Formula & Symmetry & Theory & Result \\
\hline
Sr2ZnFeO6 & Fm-3m & r2SCAN+U & electrons per atom (filled shells, Zn 3d) 9.8; band centre from the Fermi level (filled shells, Zn 3d) -4.91 eV; electrons per atom (filled shells, Fe 3d) 5.6; band centre from the Fermi level (filled shells, Fe 3d) -5.28 eV; electrons per atom (filled shells, O 2p) 5.1; band centre from the Fermi level (filled shells, O 2p) -2.18 eV \\
Ni15CrGe4 & P4/mmm & DFT-r2SCAN & plasma frequency 1.79 eV; rms Fermi velocity 1.51 ×10⁵ m/s; resistivity times mean free path 26.4 ×10⁻¹⁶ Ω m²; lowest plasma frequency 1.24 eV; highest plasma frequency 2.01 eV; resistivity times mean free path along best axis 21.3 ×10⁻¹⁶ Ω m² \\
RuLu & Pm-3m & DFT-r2SCAN & permittivity at 633 nm (ε1) 0.92; permittivity at 633 nm (ε2) 8.5 \\
Li7N2H & R-3m & DFT-r2SCAN & distance to the next valence band 0.00 eV \\
C12H14O7 & P21 & r2SCAN+rVV10 & mean Bader basin volume (C) 7.5 Å³; mean Bader basin volume (H) 6.2 Å³; mean Bader basin volume (O) 14.8 Å³ \\
NbRbCs2Br8 & P2/m & r2SCAN+rVV10 shifted to the HSE06 gap & refractive index at 589 nm (along b) 1.69; refractive index at 589 nm (nearly perpendicular to the ab plane) 1.79; refractive index at 589 nm (at 7° from a) 2.10 \\
CsAgCu2I4 & I222 & r2SCAN+rVV10 & field gradient Vzz (Cs) 2.92 ×10²¹ V/m²; field gradient's asymmetry (Cs) 0.16; quadrupole coupling size (Cs) 0.242 MHz; highest NQR line (Cs) 0.052 MHz; field gradient Vzz (Ag) -1.48 ×10²¹ V/m²; field gradient's asymmetry (Ag) 0.09 \\
Mn4Ca3Si4 & I-43m & DFT-r2SCAN & computed least direct gap 0.35 eV \\